When the aqueous cleavage of the Sn-O bond of Sn(OH)3-OIn(OH)2(H2O) (a cluster model of an oxide of In, Ga, Zn or Sn, such as IGZO or ITO) by F⁻ (with 3 extra explicit water molecules and 1 M etchant, route where the new group first attaches to the metal) is calculated with B3LYP-D4/C-PCM (remark: this method missed its lab check; the metal has fewer neighbors than in many solids, so may react far more easily than its film; the metal may hold too few waters; ωB97M-V's barriers on metals are below measured ones; forms with a further bridge, which can be much lower, were left out), the Gibbs energy change at 25 °C on going from the structure at the foot of the ωB97M-V barrier to the one at its top is 47.1 kJ/mol. When a bilayer of BiTeBr (Br-Bi-Te from the bottom) on BiTeBr (Te-Bi-Br from the bottom) in AbC AbC stacking (stacking written from the bottom layer up, anion sites capitalized) is calculated with r2SCAN+rVV10 (remark: not checked against measurements), the interlayer distance between facing atomic planes is 2.983 angstrom, the ω_shear (rigid layers) is 11.9 cm^-1 and the interlayer breathing frequency ωLB in the rigid-layer model is 21.4 cm^-1. We ran r2SCAN molecular dynamics on the recoil ejection of Ti from the surface of bare C54-TiSi2(001) (kick along the outward normal to the Ti atom, which has 2 Ti-Ti and 8 Ti-Si bonds to the surface and lies 0.07 Å below the highest atom, 1.57 nm² cell at 0 K) (remark: not checked against measurements; the free atom's calculated spin isn't the real one's; from the kinematics of one elastic head-on hit from behind, so not a sputtering threshold) and found that its lowest helium ion kinetic energy that can impart the threshold recoil is 24.4 eV, its lowest neon ion kinetic energy that can impart the threshold recoil is 8.32 eV, its lowest argon ion kinetic energy that can impart the threshold recoil is 7.00 eV, its lowest krypton ion kinetic energy that can impart the threshold recoil is 7.50 eV, its lowest xenon ion kinetic energy that can impart the threshold recoil is 8.87 eV and its incident e⁻ energy at the onset of ejection by direct momentum transfer is 134 keV. We ran RPBE on Cl substituting for Ir at the coincidence interface of IrAl(110) with Ta-terminated WC-type TaN(0001) (one solute atom per 1.14 nm², matched at 9:16 surface cells, rotated by 5.9°, TaN strained by -0.4% and -4.2%) (remark: not checked against measurements; an idealized interface, with no sites tried inside the TaN) and found that its ΔE_seg for the lowest-energy segregation site, bulk IrAl substitutional reference (negative = attractive) is -1.42 eV. We ran r2SCAN+rVV10//rev-vdW-DF2 on MoCl4 on a tetragonal MoSi2(110) surface terminated by both Mo and Si atoms (remark: the same calculation in rev-vdW-DF2 missed its lab check on binding energies) and found that its Gibbs free energy change on adsorption (harmonic) at 200 °C and 10 Pa is -3.60 eV, its Gibbs free energy change on adsorption (harmonic) at 300 °C and 10 Pa is -3.31 eV and its Gibbs free energy change on adsorption (harmonic) at 400 °C and 10 Pa is -3.02 eV. We ran r²SCAN on C(N)-Ca(Al) in wurtzite AlN (P6_3mc) (q = 0) (remark: such values missed their lab check) and found that its initial-state ΔBE(N 1s) vs. defect-free crystal (single atom at r = 2.8 Å from defect center) is -0.66 eV, its mean N 1s BE shift vs. defect-free bulk in the initial-state approximation (2 atoms 2.9 Å from the defect centre, lower-valued of 2 groups at this distance) is -0.79 eV, its initial-state ΔEB(N 1s) w.r.t. perfect crystal (one atom at r = 2.9 Å from defect center, higher-valued of 2 site types at this r) is 0.46 eV, its initial-state ΔBE(N 1s) vs. defect-free crystal (single atom at r = 3.2 Å from defect center) is 0.13 eV, its N 1s core-electron binding energy shift ΔCEBE referenced to defect-free bulk (initial-state model, mean of 2 atoms at a distance of 3.5 Å from the defect centre) is 0.01 eV and its initial-state N 1s BE shift vs. pristine bulk (one atom at 3.6 Å from the defect center, lower-valued of 2 distinct environments there) is 0.41 eV. We ran r2SCAN+rVV10 on the etch step (*O)3SiF + H2O(g) → (*O)2SiF(OH) + *OH (H2O breaking the Si-O back bond) on a-SiO2 slab carrying 1.4 free OH per nm² of surface (cleavage of the 1.65 Å bond of the Si initially coordinated by F at 1.58 Å and O at 1.63, 1.63 and 1.65 Å, cell area 1.45 nm²) (remark: one patch of a glass that a learned potential made; one site of one small amorphous model; the surface is metastable, as it has a lower form) and found that its E_HOMO (slab, before reaction, vs. vacuum) is -8.04 eV, its energy of the lowest unoccupied state of the initial slab, referenced to vacuum is -2.21 eV and its dipole change Δμ per cell along the outward surface normal (TS minus starting surface) is 0.19 e Å. We ran harmonic transition-state theory on rev-vdW-DF2 on the reaction N2H4* → NH2NH* + H* on Ru(0001) precovered with 5.9 O per nm² (1.02 nm² cell) (remark: this method missed its lab check on clean surfaces' barriers) and found that its log₁₀ of the forward rate constant kf (s⁻¹) at 200 °C is 4.2, its log₁₀ of the forward rate constant kf (s⁻¹) at 300 °C is 5.8, its log₁₀ of the forward rate constant kf (s⁻¹) at 400 °C is 6.9 and its log10 of the reverse rate coefficient in s⁻¹ per surface site at 300 °C, for unit coverages of the reacting species is 2.9. When a surface Co atom (bonded to 9 Co, and to F of the adsorbate; 0.1 Å above the adsorbate-free surface's top heavy atom; one of 3 alike) beside reacted CF2 (split into CF (on Co) and F (on Co)) on clean Co(0001) (θ = 1.19 nm⁻²) is calculated with r2SCAN ΔSCF on r2SCAN+rVV10 geometries (remark: its lab check passed, but had no case like this; other products may be lower; about the mean of a spin-split line), the ΔBE(Co 2p3/2) vs. the substrate peak is -0.05 eV, the initial-state term of ΔEB(Co 2p3/2) relative to the substrate line is -0.09 eV and the ΔBE_final(Co 2p3/2) vs. substrate peak is 0.04 eV. When Mo(PF3)6 surface species on a Mo5Si3(110) slab with silicon termination is calculated with RPBE//rev-vdW-DF2 (remark: the same calculation in rev-vdW-DF2 missed its lab check), the ΔE_ads (negative for stable adsorption) is 0.26 eV and the E_f (vs. Mo(s), HF(g), PH3(g), H2(g)) is -7.67 eV. When anatase TiO2 (I41/amd) with W on 3.12% of the Ti sites (9.1×10²⁰ cm⁻³) (periodic array of neutral dopants, at the undoped r2SCAN lattice, no spin-orbit coupling) is calculated with TASK on r2SCAN geometries (remark: the same calculation in HSE06 missed its lab check; the Fermi level is uncertain), the Fermi level position with respect to the valence band edge (EF − Ev) is 3.522 eV. We ran a mean-field microkinetic model on RPBE//rev-vdW-DF2 (worse than guessing on published processes) on HfSi growth by thermal ALD from sequential pulses of HfI4 and SiH4 on Si-terminated HfSi(210) (indexed with b < c < a) (doses: 10 Pa for 2 s then 100 Pa for 10 s, with 5 s purges) (remark: this model missed its lab check; some by-products' volatility is assumed; no growth of HfSi; that may be false, as this functional puts deposition too far uphill) and found that its net Hf growth per cycle at 100 °C is 0.00 atoms/nm², its net Si growth per cycle at 100 °C is 0.00 atoms/nm², its net Hf growth per cycle at 200 °C is 0.00 atoms/nm², its net Si growth per cycle at 200 °C is 0.00 atoms/nm², its net Hf growth per cycle at 300 °C is 0.00 atoms/nm² and its net Si growth per cycle at 300 °C is 0.00 atoms/nm². We ran optB88-vdW//rev-vdW-DF2 on the bond-breaking step that turns adsorbed CH3O into adsorbed HCHO plus hydrogen adatom on Hf/N-terminated HfN(100) (remark: the same calculation in rev-vdW-DF2 missed its lab check) and found that its activation energy from the adsorbed reactant is 1.39 eV. We ran HSE06 on La migration by the vacancy mechanism in cubic Y2O3 (Ia-3) (path: the lowest for long-range travel, on Y's site, paired with a vacancy of Y, charge -3) (remark: a rival form or path lies close; not checked against measurements) and found that its lowest principal value of the elastic dipole difference, saddle point minus orientation-averaged ground state (positive = expansive) is -11.5 eV, its middle eigenvalue of ΔP = P_saddle − ⟨P_ground state⟩, with ⟨ ⟩ the average over orientations (positive for lattice expansion) is -1.0 eV and its ΔP_max, largest principal elastic dipole of the transition state after subtracting the orientation-averaged ground-state dipole (positive for dilatation of the crystal) is 11.6 eV. When indium on the silicon sublattice at the Si-core Lomer dislocation in CSi (F-43m) (Burgers vector 1/2⟨110⟩, line along ⟨110⟩, glide plane (001), core structure: 5/7 ring, one defect per 12.3 Å of line) is calculated with r²SCAN (remark: this method missed its lab check in Si; the crystal between the cell's cores is strongly sheared), the Eb to the dislocation (q = -1, Eb > 0 attractive) is 1.75 eV and the Eb to the dislocation (q = 0, Eb > 0 attractive) is 1.99 eV. When gaseous Y(iPr-fmd)2 (name: bis(N,N'-diisopropylformamidinato)yttrium) is calculated with binary-encounter-Bethe (BEB) theory on G0W0 levels//ωB97X-D3(BJ) (remark: not checked against measurements), the k_ion (Maxwellian electrons, kBT = 2 eV) is 6.7e-15 m³/s, the k_ion (Maxwellian electrons, kBT = 3 eV) is 2.5e-14 m³/s, the k_ion (Maxwellian electrons, kBT = 5 eV) is 1e-13 m³/s and the k_ion (Maxwellian electrons, kBT = 10 eV) is 4.3e-13 m³/s.